Within r2SCAN+rVV10, TaNi<sub>3</sub> (001) deposited on hexagonal BN (0001) is found to have a closest atomic contact across the interface of 2.11 Å and an interface dipole potential of 1.23 eV.
Within r2SCAN+rVV10, TmMg (100) deposited on tetragonal ZrO<sub>2</sub> (001) is found to have a closest atomic contact across the interface of 2.23 Å and an interface dipole potential of -0.80 eV.
the PbO (100)/KLaTe<sub>2</sub> (0001) heterointerface was studied in r2SCAN+rVV10 with HSE06 band edges, where its ΔE<sub>v</sub> (film relative to the substrate) equals -2.26 eV and its ΔE<sub>c</sub> (film relative to the substrate) equals -1.32 eV.
the PtO<sub>2</sub> (110)/Na<sub>2</sub>S (110) heterointerface was studied in r2SCAN+rVV10 with HSE06 band edges, where its ΔE<sub>v</sub> (film relative to the substrate) equals 0.20 eV and its ΔE<sub>c</sub> (film relative to the substrate) equals -1.27 eV.
Within r2SCAN meta-GGA, the Mo<sub>3</sub>Ti–amorphous ZrO<sub>2</sub> interface (remark: a learned potential made the glass) is found to have a vacuum work function of the electrode cleaved from the insulator of 3.906 eV and an ideal work of separation with unrelaxed surfaces of 3.327 J m-2.
Within r2SCAN with HSE06 band edges, Nb3Ti on amorphous ZrO2 (remark: a learned potential made the glass; doubtful) is found to have a hole injection barrier of 4.174 eV.
the ML SnSe/TaSe<sub>2</sub> interface was studied in r2SCAN+rVV10, where its work of separation without relaxation equals 0.417 J m-2, its interfacial spacing equals 3.102 Å, its work function Φ of the contact equals 5.591 eV and its E<sub>vac</sub>(with sheet) − E<sub>vac</sub>(without sheet) equals -0.710 eV.
Within r2SCAN+rVV10, KSnAs (10-10) deposited on BaMg<sub>2</sub>Bi<sub>2</sub> (0001) is found to have an ideal work of separation (W<sub>sep</sub>) of 0.64 J m-2, a closest atomic contact across the interface of 2.69 Å and an interface dipole potential of -0.41 eV.
SiGe (Ge content 96.875%)/GaAs<sub>0.375</sub>P<sub>0.375</sub>Sb<sub>0.25</sub>, strained to Ge (110) was studied in HSE06 with spin–orbit coupling (remark: this method failed a lab check: barrier for electrons), where its ΔE<sub>c</sub> (second layer relative to the first layer) equals 0.243 eV.
Within r2SCAN meta-GGA, NbCr2 on GaN(10-10) is found to have an interface energy of 1.20 J m-2.
Within r2SCAN+rVV10, TiAl<sub>3</sub> (101) deposited on TiGe<sub>2</sub> (111) is found to have an ideal work of separation (W<sub>sep</sub>) of 3.09 J m-2, a closest atomic contact across the interface of 2.47 Å and a work function difference (film minus the substrate) of 0.01 eV.
the ML MoTe<sub>2</sub>/NbS<sub>2</sub> interface was studied in r2SCAN+rVV10 with HSE06 band edges (remark: this method failed a lab check: a barrier's change between two contacts, against spectra), where its electron injection barrier equals 1.398 eV and its hole injection barrier equals -0.023 eV.